Computed values

HSE06 on r²SCAN geometries gives a Zn atom (bonded to 4 O; 3.33 Å from the defect) at an O vacancy (charge +2; the missing O was bonded to 1 In, 1 Ga and 2 Zn; nearest metals Zn at 1.7 Å, In at 2.3 Å, Ga at 2.5 Å, Zn at 3.1 Å and Zn at 3.3 Å) in amorphous In-Ga-Zn oxide (In:Ga:Zn = 1:1:2) (remark: such values missed their lab check; a learned potential made the glass; includes a lasting rearrangement of the glass) a ⁶⁷Zn C_Q of -35.3 MHz.
r²SCAN-D4//ωB97X-D3(BJ) predicts that the gas-phase dissociative ionization e⁻ + Zn(SiH3)2 → Zn(SiH3) + SiH3⁺ + 2 e⁻ (remark: not checked against measurements) has a reaction threshold energy from thermochemistry at 0 K of 11.03 eV.
HSE06 predicts that Ca replacing Al in corundum (alumina) (energetically preferred configuration in each charge state) (remark: the supercell may bias an open shell's anisotropy; not checked against measurements) has a rate of change of formation energy with (001) in-plane biaxial tensile strain at charge 0 of -353 meV/%, a lowest slope of formation energy vs. tensile strain among defect orientations, uniaxial stress along [100], charge 0 of -157 meV/% and a maximum ∂E_form/∂ε over orientations, uniaxial tension along [100] with lateral relaxation, charge state 0 of -105 meV/%.
r²SCAN on PBEsol geometries gives vacancies created by randomly removing N atoms in cubic tantalum nitride (#225) (defect-to-lattice-site ratio 2.9:100, corresponding to 6% of the nitrogen positions) (remark: the perfect host distorts too) a density of states at the Fermi level of 0.31 states/(eV atom).